Within DD-r²SCANH with spin-orbit coupling, rhombohedral Lu6WO12 (space group R-3) is found to have an excess of the least direct gap over the band gap by DD-r2SCANH of 0.07 eV.
Within AMSET without the carriers' screening of phonons (r²SCAN's bands fitted to HSE06's, with spin-orbit coupling), hexagonal antiperovskite Ba3BiN is found to have a mobility of holes at 600 K by AMSET of 32 cm²/(V s), a peak power factor with holes at 600 K by AMSET of 5.1 μW/(cm K²), a Seebeck coefficient with 10¹⁹ holes per cm³ at 600 K by AMSET of 271 μV/K, a peak figure of merit with holes at 600 K for an assumed lattice of 0.25, a mobility of holes at 600 K by AMSET along the second-best axis of 37 cm²/(V s) and a rate at which polar phonons scatter holes in the pure crystal at 600 K of 168.4 per ps.
monoclinic potassium cyanamide (K2CN2) (space group C2/m) was studied in HSE06, where its calculated least direct gap equals 4.67 eV.
Within r2SCAN, Th2Zn17-type Y2Co17 is found to have a volume of 12.6 Å³/atom.
Ti2In2N (space group R-3m) was studied in r2SCAN, where its density equals 6.92 g/cm³, its energy above competing phases equals 74 meV/atom, its cohesive energy equals 4.69 eV/atom and its states at Fermi level equals 0.57 per eV per atom.
Within r²SCAN+rVV10, rhombohedral Sr3InRhO6 (space group R-3c) is found to have a volume of 13.7 Å³/atom.
monoclinic potassium trimolybdate (K2Mo3O10) (space group C2/c) was studied in r2SCAN, where its electronic permittivity by r2SCAN equals 3.15.
Within r²SCANh, Ga2Se3 (space group I41md) (remark: without LO-TO splitting) is found to have a top optical phonon of 309 cm-1.
Within r²SCAN+rVV10, for the best-conducting or the mean polarisation, orthorhombic Sr6Sb3O (space group Cmc21) (remark: above a zero of ε1 at 0.77 eV that is too damped to count) is found to have an energy of the lowest plasmon for the best-conducting or the mean polarisation of 10.88 eV.
trigonal Ho2SnI2 (space group P-3m1) was studied in r²SCAN+rVV10, where its volume equals 34.6 Å³/atom.
Be4Te3Se (space group P-4m2) was studied in strained cells' levels (r²SCAN, without spin-orbit coupling), where its holes' deformation potential equals 3.2 eV.
tetragonal KCo2P2 (space group I4/mmm) was studied in r2SCAN, where its energy of formation equals -0.58 eV/atom.
monoclinic Zr4Zn2O (space group C2/m) was studied in r2SCAN, where its ratio of the second-greatest to the greatest of the three principal plasma energies equals 0.58, its share of sunlight that a flat surface absorbs equals 46 %, its transmittance of daylight through a film 10 nm thick equals 25 %, its plasmonic quality −ε1/ε2 at 633 nm equals 0.00, its reflectance at 633 nm equals 52 % and its contrast of the reflectance between polarisations at 633 nm equals 3 points.
Within HSE06, SrGaH5 (space group Pnma) (temperature: 300) is found to have a lattice thermal conductivity in its best direction at 300 K by the Boltzmann equation in HSE06 of 2.04 W/(m K), a mean lattice thermal conductivity with one isotope of each element at 300 K by the Boltzmann equation in HSE06 of 1.47 W/(m K), a share of the heat-carrying phonons' scattering that is by four-phonon collisions at 300 K by the Boltzmann equation in HSE06 of 27.0 %, a free path beyond which half of the heat is carried at 300 K by the Boltzmann equation in HSE06 of 6.1 nm, a lattice thermal conductivity along a at 300 K by the Boltzmann equation in HSE06 of 1.24 W/(m K) and a lattice thermal conductivity along b at 300 K by the Boltzmann equation in HSE06 of 2.04 W/(m K).
Cu2HgSiTeS3 (space group Cm) was studied in HSE06, where its energy of formation equals -0.42 eV/atom.
Within HSEsol, tetragonal CuMg2InS4 (space group I-42m) is found to have a net moment of 0.00 μB/atom.
WNiB2 (space group Pnma) was studied in r2SCAN, where its energy of formation equals -0.34 eV/atom.
Within r²SCAN+rVV10, HgIn2Se3 (space group R3m) is found to have a density of 6.25 g/cm³, an energy above competing phases of 127 meV/atom and a cohesive energy of 2.79 eV/atom.
Within r2SCAN, tetragonal ZrMoN (space group P4/nmm) is found to have a resistivity at 300 K of a square wire 8 nm wide in r2SCAN of 36.4 μΩ cm.
Within r2SCAN, SrCu2O2 (space group I41/amd) is found to have a lattice thermal conductivity in its best direction at 300 K by the Boltzmann equation in r2SCAN of 2.65 W/(m K).
Within AMSET without the carriers' screening of phonons (r²SCAN's bands fitted to HSE06's, with spin-orbit coupling), tetragonal Li2ZnGeTe4 (space group I-4) is found to have a share of polar phonons in the pure crystal's scattering of holes at 600 K of 93 %, a ratio of the best axis's peak power factor with holes at 600 K by AMSET to the worst axis's at that doping of 1.1, a peak power factor with holes at 600 K by AMSET along the best axis of 13.0 μW/(cm K²), a conductivity with 10¹⁹ holes per cm³ at 600 K by AMSET of 36 S/cm and a mobility with 10¹⁹ holes per cm³ at 600 K by AMSET of 23 cm²/(V s).
Within r2SCAN, rhombohedral Ca3NiMnO6 (space group R-3c) is found to have a bulk modulus of 136 GPa.
hexagonal ScMgSbTe (space group P63mc) was studied in r²SCAN+rVV10, where its energy of formation equals -1.00 eV/atom.
Within r2SCAN, a (100) slab of monoclinic Gd2ZrO5 (space group C2/c) is found to have a surface energy of 1.08 J/m2.
Within PBEsol, orthorhombic DyMoC2 (space group Pnma) is found to have an energy of formation of -0.33 eV/atom.
monoclinic Pb2YSbO6 (space group C2/c) was studied in Meep, on r²SCAN+rVV10 with the gap of HSE06, where its efficiency of a flat lens's zone at 365 nm equals 85.1 %.
Within Boltzmann equation in r²SCAN+rVV10, YWN2 (space group Pnma) is found to have a share of the lattice thermal conductivity that is tunnelling between modes at 300 K by the Boltzmann equation in r2SCAN of 0.89 % and a mean width of the phonons, as a share of their frequency, at 300 K by the Boltzmann equation in r2SCAN of 0.46 %.
Within PBEsol, tetragonal Sc2Mo (space group P4/nmm) is found to have a net moment of 0.00 μB/atom.
Within Boltzmann equation in r²SCAN+D4, 1T-zirconium disulfide is found to have a share of the lattice thermal conductivity that is tunnelling between modes at 300 K by the Boltzmann equation in r2SCAN of 0.88 %, a mean lattice thermal conductivity at 300 K by the Boltzmann equation in r2SCAN of 12.09 W/(m K), a mean width of the phonons, as a share of their frequency, in r2SCAN with dispersion forces at 300 K of 4.1 %, a lattice thermal conductivity in its worst direction at 300 K by the Boltzmann equation in r2SCAN of 2.57 W/(m K) and a ratio of the lattice thermal conductivity in r2SCAN with dispersion forces at 300 K in the best direction to that in the worst of 6.56. Experiment gives it a thermal conductivity of 2.22 W/(m K).
Within r²SCAN+U, tetragonal SrNi2V2O8 (space group I41cd) is found to have a density of 4.67 g/cm³ and an energy above competing phases of -8 meV/atom.
orthorhombic Sc3Cu4Si4 (space group Immm) was studied in r2SCAN, where its product of λ and the phonons' mean square energy in r2SCAN, with any correction for spin-orbit coupling equals 110 meV², its logarithmic mean energy of the phonons that couple in r2SCAN, with any correction for spin-orbit coupling equals 22.9 meV and its depairing current density without defects equals 0.00 MA/cm².
A (0001) slab of trigonal Nd3N2 (space group P-3m1) was studied in r2SCAN, where its surface energy equals 0.79 J/m2.